Computed values

formula; space group; case; functional; remark; result
Nb3Al (triniobium aluminide); Pm-3n, No. 223; freestanding (100) thin film (t = 1.24 nm), 9 atomic layers thick, two Al/Nb-terminated surfaces, T = 300 K, current parallel to the more resistive in-plane <100> axis; DFT-r2SCAN; "not checked against measurements; magnetic here, unlike the bulk, perhaps spuriously; functionals differ widely on its moments"; "ballistic conductance per width 7.82 G₀/nm; ballistic conductance per cross-sectional area 0.490 ×10¹⁵ S/m²; ratio to the bulk's ballistic conductance per area 0.508; ratio to the bulk's conductivity (at the same constant relaxation time) 0.429; share of the ballistic conductance in the majority spin channel 57 %"
porous organosilicate glass (SiCOH) with two methyl groups to three Si (modelled as Si27C18O45H54); -; reaction Si-O + H2S → Si-SH + H-O of one molecule with one Si-O bond, at one 1.63 Å bond picked for a low product, with the attacked Si bonded to 3 O and 1 C, and the leaving O to 2 Si at an angle of 151° to the bond; PBE0-D3(BJ) on r²SCAN+rVV10 geometries; "not checked against measurements; the glass is a bond-switching model"; energy of the molecule beside the bond before it reacts (relative to the free gas and the empty glass) -0.43 eV
the reaction SiCl4* → SiCl3* + Cl* on Si-terminated TaSi2(10-12) precovered with 6.5 CH3O per nm²; -; 1.53 nm² cell; harmonic transition-state theory on RPBE//rev-vdW-DF2; "the barrier may be too high, as the path starts above the reactants' lowest state; the surface itself rearranges; the layer rearranges into a higher form than its reference, and a lower one may exist; the barrier may be too low, as DFT didn't follow the whole path; may be too fast, as any rise to the separated fragments isn't counted"; log10 of the reaction probability per collision from the gas (300 °C, if the layer doesn't block it) -22.1
single Ta atom adsorbed at a close-packed step of Nb(110); -; -; DFT-PBEsol; the same calculation in r2SCAN+rVV10 missed its lab check on metal adatoms; adsorption energy at the step's foot, from the free atom (negative if bound) -8.160 eV
Ge(111) with one H atom bonded to every first-layer Ge atom; -; reaction Ge-H* + InMe3 → Ge-InMe2* + CH4 (ligand exchange on a hydrogen-ended surface), 1.25 nm² supercell; transition-state theory on ωB97M-V//r²SCAN+rVV10 with a CCSD(T) cluster correction; not checked against measurements; "log10 of the rate constant of crossing the barrier in s⁻¹ (from the adsorbed state, 300 °C) 2.2; log10 of the rate constant of crossing the barrier in s⁻¹ (from the adsorbed state, 400 °C) 3.6"
ZrC (zirconium carbide); Fm-3m, No. 225; Sb diffusion by exchange with a vacancy, C-substitutional, in a pair with V_C, rich limits at Δμ_i = 0 or zero vacancy formation energy, whichever is reached first, without other compounds; RPBE on r²SCAN geometries; "the same calculation in r2SCAN missed its lab check; diffusion in real samples may be far faster"; "activation energy of diffusion with equilibrium vacancies (Zr-rich) 2.93 eV; activation energy of diffusion with equilibrium vacancies (C-rich) 3.81 eV"
In2O3 with an amorphous structure; -; "O atom (bonded to 4 In; 3.42 Å from the defect) at interstitial H (charge +1; as a hydroxyl; nearest metals In at 2.6 Å, In at 2.6 Å, In at 2.6 Å, In at 2.7 Å and In at 2.8 Å)"; DFT-r2SCAN; "not checked against measurements; a learned potential made the glass; without the cell's charged background, about 0.2 eV higher per unit of positive charge; with the core hole its sign may differ"; "initial-state O 1s binding-energy shift (relative to its element's mean in the defect-free film) 0.69 eV; initial-state O 1s binding-energy shift (relative to the same atom without the defect) 0.15 eV"
monoclinic zirconia; P21/c, No. 14; Pd substitutional on Zr (PdZr), charge +2, spin 1, about C1 symmetry, nucleus: Zr with 7 O at 2.03 to 2.33 Å, 2.33 Å from the atom with the most spin; r²SCAN on HSE06 geometries; "hardly checked against measurements for such a metal; a lower, rearranged state exists; the isotropic part is numerically unsure by about 3 MHz; the isotropic part lacks core polarization; in a test radical the isotropic part was over 25% off the all-electron value"; isotropic ⁹¹Zr hyperfine coupling a 8.15 MHz
reaction Hf(NH3)Cp2Cl* → Hf(NH3)Cp2* + Cl* on Hf/N-terminated HfN(100); -; -; optB88-vdW//rev-vdW-DF2; the same calculation in rev-vdW-DF2 missed its lab check; activation barrier from the adsorbed reactant 0.36 eV
gaseous WH3Br2; -; -; ωB97M-V//ωB97X-D3(BJ); -; ground-state spin multiplicity 2
bare tetragonal SrTiO3(001), TiO2-ended; -; ordered monolayer of the phosphonic acid C18H39O3P (R-PO(OH)2 → RPO3H* + H*, R = octadecyl, H* on a surface anion); rev-vdW-DF2; "not checked against measurements; a small difference, which magnifies errors"; "reaction energy per added molecule (on going from 2.20 to 3.30 per nm², negative if favourable) -5.1 eV; reaction energy per added molecule (on going from 3.30 to 4.95 per nm², negative if favourable) -2.4 eV"
O vacancy near the SiO2/Si0.75Ge0.25(110) interface, with Si0.75Ge0.25 strained to Si; -; a-SiO2 side, 4.3 Å from interface 1, site with 2 Si nearest neighbors; DFT-HSE06; "one site in one model; one charge is only metastable; this method missed its lab check"; "transition level above valence band of amorphous SiO2 (+2/0) 2.22 eV; transition level below conduction band of amorphous SiO2 (+2/0) 5.26 eV; transition level above valence band of Si0.75Ge0.25 (+1/0) -2.66 eV; transition level below conduction band of Si0.75Ge0.25 (+1/0) 3.56 eV; transition level above valence band of amorphous SiO2 (+1/0) 1.16 eV; transition level below conduction band of amorphous SiO2 (+1/0) 6.32 eV"
amorphous 2:1:3 indium-gallium-zinc oxide; -; "In atom (bonded to 5 O; 3.80 Å from the defect) at an O vacancy holding one H (charge -1; as H on metal; the missing O was bonded to 1 In and 3 Zn; nearest metals In at 1.6 Å, Zn at 2.0 Å, Zn at 2.0 Å, Zn at 2.2 Å and Zn at 3.1 Å)"; DFT-r2SCAN; "not checked against measurements; a learned potential made the glass; it may ionize in a larger cell; metals trap two of the electrons, and in HSE06 such forms are almost never as stable as charge +1; without the cell's charged background, about 0.2 eV higher per unit of positive charge; with the core hole its sign may differ"; "initial-state In 1s binding-energy shift (relative to its element's mean in the defect-free film) -0.08 eV; initial-state In 1s binding-energy shift (relative to the same atom without the defect) -0.19 eV"
theta-alumina; -; N–N complex (NO–NO), minimum-energy configuration at every charge state; DFT-r2SCAN; "the pair may not be bound; its two charges lie on unlike sites or axes; not checked against measurements"; "transition level above valence band (0/-2) 3.04 eV; pressure coefficient of the transition level's height above the valence band (0/-2) 13 meV/GPa; pressure coefficient of the transition level's depth below the conduction band (0/-2) 32 meV/GPa"
adsorbate-free Co(0001); -; "Cl atom (bonded to 3 Co of the surface; one of 3 alike) of reacted InCl3 (split into In (on Co) and 3 × Cl (on Co)), adsorbate coverage of 1.19 per nm²"; r²SCAN ΔSCF on r²SCAN+rVV10 geometries; "its lab check passed, but had no case like this; other products may be lower"; core-level Cl 2p3/2 binding energy (from the Fermi level, calibrated to one measured line) 198.72 eV
AlN(10-10) surface with each top-layer Al capped by one NH2 and each top-layer N by one H; -; band of the antisymmetric N-H stretch of weakly hydrogen-bonded NH2 bonded to Hf (one mode per cell) at the reacting site before the step N-H* + N-Hf(NH2)3* → (N)2Hf(NH2)2* + NH3 (earlier: HfCl4 binds at N-H and loses Cl as HCl, then NH3 replaces the grafted group's Cl with NH2, releasing HCl (three times)), 0.9 nm² surface cell; DFT-PBEsol; another conformer than in r2SCAN+rVV10; mean length of the stretching bonds 1.026 Å
hydroxylated hexagonal-phase La2O3 (0001) (OH coverage = 10.0 nm⁻²); -; reaction O-H* + Ti(NMe2)4 → O-Ti(NMe2)3* + HNMe2 (first ligand exchange), 1.20 nm² supercell; rev-vdW-DF2//r²SCAN+rVV10; r2SCAN+rVV10 missed its lab check on barriers; "activation barrier (from the adsorbed state) 0.27 eV; transition-state energy (relative to the separated reactants) -0.77 eV; reverse barrier (from the adsorbed products) 0.77 eV; overall barrier (largest rise from any state to a later one, desorption included) 0.27 eV"
gaseous ZnCl2(CO); -; name: carbonyldichlorozinc; G0W0@ωB97X-D3(BJ)//ωB97X-D3(BJ); not checked against measurements; "binding energy of occupied level 8 (counted from the highest, with levels of like energy grouped) 18.5 eV; binding energy of occupied level 9 (counted from the highest, with levels of like energy grouped) 21.0 eV; binding energy of occupied level 10 (counted from the highest, with levels of like energy grouped) 24.4 eV; binding energy of occupied level 11 (counted from the highest, with levels of like energy grouped) 24.8 eV; binding energy of occupied level 12 (counted from the highest, with levels of like energy grouped) 37.2 eV"
amorphous 2:3:1 indium-gallium-zinc oxide; -; "In atom (neighbours O at 2.09, 2.12, 2.12, 2.18 and 2.47 Å; nearest metal Ga at 3.00 Å; 5.31 Å from the defect) at an O vacancy holding one H (charge 0; as H on metal; the missing O was bonded to 1 In and 2 Ga; nearest metals Ga at 1.7 Å, In at 2.2 Å, Ga at 2.4 Å, Ga at 3.4 Å and Ga at 3.8 Å)"; DFT-r2SCAN; "not checked against measurements; a learned potential made the glass; this method's Ga and In couplings were 30 to 70% too small in two measured radicals; the isotropic part lacks core polarization; this form is never the stable one in HSE06"; "isotropic ¹¹⁵In hyperfine coupling 814 MHz; principal ¹¹⁵In hyperfine value (smallest in size) 775 MHz; principal ¹¹⁵In hyperfine value (middle in size) 780 MHz; principal ¹¹⁵In hyperfine value (largest in size) 888 MHz"
TaC (tantalum carbide); Fm-3m, No. 225; S interstitial defect (S_i), S_C plus the kicked-out C atom, p_H2S = p_H2 = 1 bar, competing compounds not considered; PBEsol on rescaled r²SCAN geometries; "not checked against measurements; the small cell strains the interstitial, raising its energy"; "log10 of the solubility in S atoms per host atom (100 °C) -99.0; log10 of the solubility in S atoms per host atom (400 °C) -55.8; log10 of the solubility in S atoms per host atom (800 °C) -35.7"
Ta migration along the hcp Ru (11-22)[1-100] symmetric tilt GB; -; -; DFT-r2SCAN; this method missed its lab check; "energy of the substitutional Ta above the most stable state of Ta there 0.00 eV; energy of the pair of substitutional Ta and a vacancy on Ru sites above the most stable state of Ta there 2.13 eV"
SiH2I2* on Co/Si-terminated CoSi(100) bearing 3.2 pre-adsorbed N,N′-dimethylacetamidinate (Me-amd) ligands per nm²; -; 1.56 nm² cell, Me-amd: N,N'-dimethylacetamidinate; rev-vdW-DF2; "it may split as it lands; the layer has a lower arrangement that the search missed"; "I-Si bond length within the adsorbate 2.47 Å; Si-H bond length within the adsorbate 1.49 Å"
alpha-quartz silica; P3221, No. 154; Mg–S complex (MgSi–SO), charge -1, spin 1/2, about C1 symmetry, nucleus: O with 1 Si at 1.57 Å and 1 Mg at 1.89 Å, 2.67 Å from the atom with the most spin; DFT-HSE06; -; net p spin on the atom (in its PAW sphere) 0.097 electrons
SiH3 adsorbed on the O-precovered (14.5 nm⁻²), Si-terminated (112) surface of tetragonal WSi2; -; supercell area of 1.24 nm²; optB88-vdW//rev-vdW-DF2; "the same calculation in rev-vdW-DF2 missed its lab check on clean surfaces; the surface itself rearranges; an adsorbed state may be short-lived; the layer has a lower arrangement that the search missed; may include a further rebuilding of the surface"; change in adsorption energy from the clean surface (positive if weaker) 0.92 eV
amorphous 3:1:2 indium-gallium-zinc oxide; -; "O atom (bonded to 1 In, 1 Ga and 1 Zn; 2.72 Å from the defect) at an O vacancy with one H 3.3 Å away (charge -1; as H on metal; the missing O was bonded to 3 In and 1 Zn; the metals nearest to the vacant site are In at 1.7 Å, In at 2.1 Å, In at 2.5 Å, In at 2.7 Å and Zn at 3.7 Å)"; DFT-r2SCAN; "not checked against measurements; a learned potential made the glass; it may ionize in a larger cell; metals trap two of the electrons, and in HSE06 such forms are almost never as stable as charge +1; without the cell's charged background, about 0.2 eV higher per unit of positive charge; with the core hole its sign may differ"; "initial-state O 1s binding-energy shift (relative to its element's mean in the defect-free film) -0.31 eV; initial-state O 1s binding-energy shift (relative to the same atom without the defect) 0.09 eV"
MoH2Cp2 adsorbed on Mo(110) precovered with 6.8 O per nm²; -; 1.75 nm² cell; rev-vdW-DF2; "this method missed its lab check on clean surfaces; an adsorbate's ring lies on the surface, and has nearly left its metal"; adsorption energy (negative if bound) -3.95 eV
amorphous-phase SnO2; -; reaction Sn-O + HBr → Sn-Br + H-O of one molecule with one Sn-O bond, breaking one 1.93 Å bond, chosen for its low saddle-point energy, between an attacked Sn with 5 O ligands and a leaving O linking 2 Sn at an angle of 128°; rev-vdW-DF2 on r²SCAN+rVV10 geometries; "the same calculation in r2SCAN+rVV10 missed its lab check on reaction energies; a learned potential made the glass; the search is unsure in glasses with a metal; the molecule falls apart with no barrier; the attacked bond doesn't fully break"; reaction energy (from the free gas and the empty glass, negative if favourable) 0.69 eV
zinc-blende gallium arsenide; F-43m, No. 216; Cr substitutional on Ga (CrGa), charge 0, spin 3/2, about C3v symmetry, nucleus: As with 4 Ga at 2.45 to 2.46 Å, 6.18 Å from the atom with the most spin, mean of 6 alike; PBEsol on HSE06 geometries; -; net spin on the atom (in its Voronoi cell) -0.013 electrons
Al on Si's site near the interface of Si3N4 on the polar faces of Al0.25Ga0.75N; -; 1.7 Å into the amorphous Si3N4 from interface 1, the metal face, (0001), of Al0.25Ga0.75N against Si3N4, at a site bonded to 4 N; TASK; "one site in one model; involves a charge at which the stack's own anions bond to each other; the same calculation in HSE06 missed its lab check"; effective correlation energy U (charge 0) 0.80 eV
rutile germanium dioxide; P42/mnm, No. 136; Ag substitutional on Ge (AgGe), overall spin moment 2 μB when the defect charge is -1, 1 μB when it is -2; DFT-HSE06; -; "mass-weighted displacement ΔQ between the charge states (-1/-2) 1.23 amu^½ Å; largest displacement of an atom between the charge states (-1/-2) 0.13 Å"
F_O defect in a-In-Ga-Zn-O with a cation ratio of In:Ga:Zn = 1:3:6; -; site: O, original bond lengths: O–Ga 1.87 and 1.95 Å, O–Zn 1.99 and 2.33 Å; DD-PBE0; "a learned potential made the glass; not checked against measurements; one site in one model"; Fermi level, counted upwards from the conduction band minimum, at which the ion takes two electrons and parts into a neutral O vacancy and a distant ion (charge +1) -0.04 eV
amorphous Ga-Zn oxide (Ga:Zn = 2:1); -; "Ga atom (bonded to 4 O; 3.41 Å from the defect) at an O vacancy (charge +2; the missing O was bonded to 2 Ga and 1 Zn; nearest metals Ga at 1.8 Å, Zn at 2.3 Å, Ga at 2.4 Å, Ga at 3.1 Å and Ga at 3.1 Å)"; HSE06 on r²SCAN geometries; "such values missed their lab check; a learned potential made the glass"; quadrupole coupling C_Q of ⁷¹Ga -22.0 MHz